## the reaction SiHCl3* → SiHCl2* + Cl* on Si-terminated tetragonal MoSi2(112) precovered with 14.5 F per nm², 1.24 nm² cell
RPBE//rev-vdW-DF2 results
remark: the layer has a lower arrangement that the search missed; the surface itself rearranges; the layer rearranges into a higher form than its reference, and a lower one may exist; may include a further rebuilding of the surface
TS energy vs. gas-phase reactant: 4.49 eV
change in apparent activation energy relative to the clean surface, both measured from the gas phase: 3.45 eV

## elementary step RhCl(CO)2* → RhCl(CO)* + CO* on Rh(111) at an Al precoverage of 11.9 nm⁻², 1.01 nm² of surface per periodic cell
r²SCAN+rVV10//rev-vdW-DF2 results
remark: the same calculation in rev-vdW-DF2 missed its lab check on clean surfaces' barriers; the search may have missed a lower arrangement of the layer; the slab's lower magnetic state isn't used
TS energy vs. gas-phase reactant: -3.73 eV
change in apparent activation energy relative to the clean surface, both measured from the gas phase: 0.09 eV

## CoH(PF3)4* → CoH(PF3)3* + PF3* on CoSi2(111) with Si termination and a N(CH3)2 precoverage of 2.7 per nm², 1.49 nm² of surface per periodic cell
RPBE//rev-vdW-DF2 results
TS energy vs. gas-phase reactant: 2.43 eV
change in apparent activation energy relative to the clean surface, both measured from the gas phase: 0.36 eV

## reaction HCOOH* → HCO* + OH* on Ir(211) precovered with 1.6 (MeCp) per nm², 1.82 nm² of surface per periodic cell
rev-vdW-DF2 results
remark: this method missed its lab check on clean surfaces' barriers; any barrier to entering the layer is left out
TS energy vs. gas-phase reactant: -0.63 eV

## the reaction Mo(C6H6)2* → Mo(C6H6)* + C6H6* on Mo(321) precovered with 6.6 CO per nm², 1.67 nm² cell
RPBE//rev-vdW-DF2 results
remark: the saddle has no imaginary mode on a rigid slab; a lower path may have been missed
TS energy vs. gas-phase reactant: 0.98 eV

## reaction NiCp(NO)* → Ni(NO)* + (Cp)* on Ni/Si-terminated NiSi(111) precovered with 2.6 Si per nm², 1.16 nm² of surface per periodic cell
r²SCAN+rVV10//rev-vdW-DF2 results
remark: the same calculation in rev-vdW-DF2 missed its lab check on clean surfaces' barriers; the path may rise further; only an estimate, as no saddle converged
TS energy vs. gas-phase reactant: -1.19 eV

## reaction Ru(C6H6)(chd)* → Ru(chd)* + C6H6* on Ru(10-15) precovered with 1.2 chd per nm², 1.69 nm² cell, chd: 1,3-cyclohexadiene
r²SCAN+rVV10//rev-vdW-DF2 results
remark: the same calculation in rev-vdW-DF2 missed its lab check on clean surfaces' barriers; DFT didn't follow the whole path
TS energy vs. gas-phase reactant: -3.52 eV

## reaction Si2Cl6* → SiCl2SiCl3* + Cl* on Ni-terminated δ-Ni2Si(100) (axes b < a < c) precovered with 3.8 Cl per nm², 1.05 nm² of surface per periodic cell
RPBE//rev-vdW-DF2 results
remark: the layer rearranges into a higher form than its reference, and a lower one may exist; any barrier to entering the layer is left out; DFT didn't follow the whole path
TS energy vs. gas-phase reactant: 1.34 eV